DFT results

PBE run on monoclinic Zn2InAl3O8 [Cm] finished: formation energy = -2.23 eV per atom
PBE+D4 run on rhombohedral ordered Li2S0.5Se0.5 [R-3m] finished: volume = 16.4 Å³ per atom
PBE+D3(BJ) run on (010) monoclinic GeSi2N4 surface [P21/m], 7.4 Å thick film (remark: doubtful: it includes the strain energy of another functional's geometry) finished: surface energy = 2.80 J/m²
LAK run on (010) orthorhombic Ta2O5 surface [Cmmm], 13.0 Å thick film finished: ionization potential = 5.88 eV
RPBE run on monoclinic Cd2MgZn3O6 [Cm] finished: mean electron effective mass = 0.16 electron masses
r2SCAN run on (11-20) rhombohedral ordered GaP0.6As0.4 surface [R3m], 5.9 Å thick film finished: ionization potential = 5.49 eV
rSCAN run on rhombohedral HfTaCN [R3m], V_N^{0} center, 28-atom host supercell, chemical potentials taken from the elemental phases (remark: doubtful: it includes the strain energy of another functional's geometry) finished: formation energy = 2.77 eV
rVV10 run on tetragonal BiOBr [P4/nmm], sheet, 1 layer finished: electron affinity = 5.12 eV